Crystal; Space group; System; Functional; D_calc [g/cm3]; Energy of cohesion [eV per atom]
orthorhombic O9Ti3Y2; Pna21, No. 33; spin-restricted; r2SCAN; 4.70; 6.95